- ZrCuSn in Pnma, r2SCAN structure, axes b < a < c: r2SCAN ballistic conductance per area (across the (001) plane) 0.271 ×10¹⁵ S/m², ballistic conductance per area (across the (100) plane) 0.428 ×10¹⁵ S/m², ballistic conductance per area (across the (010) plane) 0.296 ×10¹⁵ S/m², ballistic conductance per area (across the (110) plane) 0.348 ×10¹⁵ S/m², ballistic conductance per area (across the (101) plane) 0.399 ×10¹⁵ S/m², ballistic conductance per area (across the (011) plane) 0.293 ×10¹⁵ S/m²
- bond scission of adsorbed CH3CH that gives CH3* and CH* on the Si-terminated (111) surface of NiSi2: optB88-vdW//rev-vdW-DF2 (remark: not checked against measurements) reaction energy (each species adsorbed separately) -0.13 eV
- free pair of neutral selenium and barium atoms, lowest electronic state found, classical scattering by the repulsive part of the potential, Ba striking Se at rest, by laboratory energy: scalar-relativistic r2SCAN (remark: not checked against measurements) nuclear stopping cross section (at 274 eV) 693 eV Å², nuclear stopping cross section (at 822 eV) 1270 eV Å², nuclear stopping cross section (at 2739 eV) 2290 eV Å², nuclear stopping cross section (at 8217 eV) 3580 eV Å²
- BF* + H* → HF* + B* on Rh(211): harmonic transition-state theory on optB88-vdW//rev-vdW-DF2 (remark: the same calculation in rev-vdW-DF2 missed its lab check on barriers) log10 of the forward rate constant in s⁻¹ (200 °C, per site at unit coverages) -7.7, log10 of the forward rate constant in s⁻¹ (300 °C, per site at unit coverages) -4.0, log10 of the forward rate constant in s⁻¹ (400 °C, per site at unit coverages) -1.5, log10 of the backward rate constant in s⁻¹ (300 °C, per site at unit coverages) 8.6
- cluster of 6 Mo atoms on the bare TaC(100) surface, lowest heaped or upright form: r2SCAN+rVV10 (remark: the program warned about an electronic state) shortest Mo-Mo distance within the cluster 2.37 Å, shortest distance to a surface C atom 2.01 Å, net Bader charge on the cluster 0.74 e, net Hirshfeld spin moment on the cluster 0.5 μB, adhesion energy against the free cluster frozen in this shape (positive if bound) 15.90 eV
- reaction [NbO(NH3)(OH)3(H2O)] (distorted octahedral, S = 0) → [NbO(NH3)(OH)3] (trigonal bipyramidal, S = 0) in water, balanced by liquid water: ωB97M-V/SMD//B3LYP-D4 with no outer waters (remark: not checked against measurements) standard Gibbs energy change at 25 °C 2.0 kJ/mol
- holes self-trapped as a peroxide in the +2 charge state in amorphous gallium zinc oxide (Ga:Zn atomic ratio 2:1), on atoms within a few Å of an O site at the top of the valence band, originally bonded to Zn at 1.81 Å, Zn at 1.84 Å, Zn at 1.91 Å: HSE06 (relaxed in HSE06) (remark: a learned potential made the glass; not checked against measurements, and a related check on crystals missed; one site in one model) effective correlation energy U -0.46 eV
- clean RuAl(110) slab, surface Ru atom (bonded to 6 Al and 4 Ru, and to F of the adsorbate; level with the adsorbate-free surface's top heavy atom; one of 3 alike) beside reacted SF4 (split into FS (on Ru), F (on Al) and 2 × F (on Al and Ru)), coverage 1.00 per nm²: r2SCAN ΔSCF on r2SCAN+rVV10 geometries (remark: its lab check passed, but had no case like this; other products may be lower) core-level Ru 3d5/2 binding-energy shift (relative to the substrate's own line) -0.19 eV, initial-state part of the Ru 3d5/2 shift (relative to the substrate's own line) -0.06 eV, final-state (screening) part of the Ru 3d5/2 shift (relative to the substrate's own line) -0.13 eV
- Mo(HBr)(NH)Br/β-Mo2N(001) (mixed Mo/N termination): rev-vdW-DF2 (remark: the program warned about an electronic state) net Bader charge on the adsorbate -0.57 e, work function change on adsorption (one adsorbate per 1.08 nm²) -0.73 eV, highest harmonic wavenumber of the adsorbate 3404 cm-1
- a shorted capacitor of wurtzite AlN (0001) between Zr(0001) electrodes, 8 cation planes thick, hcp Zr strained to fit the film, single domain: PBEsol on r2SCAN+rVV10 geometries (remark: the same calculation in r2SCAN+rVV10 missed its lab check; an electrode reconstructed; an interface reacted; includes any change in the interface's bonding) change in the electron barrier on polarization switching (pointing away from the electrode minus toward it) -0.45 eV
- reaction Mo(C6H6)* → Mo(cyclo[CCHCHCHCHCH])* + H* on Si-terminated hexagonal MoSi2(10-11): rev-vdW-DF2 C-H distance in the transition state (breaking bond) 1.92 Å, magnitude of the transition state's imaginary frequency (rigid slab) 939 cm-1, net Bader charge on the adsorbate in the transition state -0.24 e, zero-point correction to the forward barrier -0.22 eV
- reaction Ga(OH)2(g) → Ga(OH)(g) + OH(g): B2GP-PLYP-D3(BJ)//ωB97X-D3(BJ) (remark: not checked against measurements) bond dissociation energy at 0 K 2.16 eV